1. FeSr2BaO5, slab model of the (010) surface, thickness ≈ 12 Å, indices referred to the ordered cell, S substituted for the outermost O: DFT-HSE06 (remark: doubtful) ionization energy 4.45 eV
2. orthorhombic TaRb2CsS2Se2 (Fmm2): DFT-r2SCAN density 4.041 g/cm³, mean distance to the nearest neighbour 2.711 Å, lattice constant a 10.41 Å, lattice constant b 12.63 Å, lattice constant c 8.841 Å, mean distance from Rb to its 6 nearest neighbours 3.480 Å
3. Gd2Au2Sn (P4/mbm): MS0 theoretical band gap 0.00 eV
4. rhombohedral CaKBr3 (R-3), neutral calcium-site vacancy (V_Ca), 30-site supercell, all Δμ = 0 relative to the elemental phases: DFT-r2SCAN defect formation energy 9.38 eV
5. Ta4Rh5In (P4/mmm), (110) surface, 4.1 Å film: DFT-r2SCAN surface energy 2.29 J/m2
6. orthorhombic AlIn4P3As2 (Imm2): DFT-r2SCAN mean electron mass 0.08 m_e
7. Pd2Cu (I4/mmm): DFT-PBEsol density of states within about 0.4 eV of the Fermi level 1.165 states/eV per atom
8. tetragonal Al2Co3W(110) surface (P4/mmm), t_film = 7.7 Å: DFT-r2SCAN mean distance to the nearest neighbour 2.430 Å, distance between the film's outermost nuclei 6.177 Å, shortest distance between two atoms 2.391 Å
9. Ta5NbW (Cm): DFT-PBEsol volume 17.3 Å³/atom
10. Rh2B (Pnnm), (001) surface, 6.3 Å film: HISS+SOC theoretical band gap 0.00 eV
11. cubic Sn2Ir (Fm-3m), arsenic replacing tin (As_Sn), substitution level 1/16: SCAN (remark: doubtful: it includes the strain energy of another functional's geometry) substitution energy 0.40 eV
12. hexagonal AlTi2N (P63/mmc), sodium replacing titanium (Na_Ti), substitution level 1/16: optB86b-vdW density of states within about 0.4 eV of the Fermi level 0.447 states/eV per atom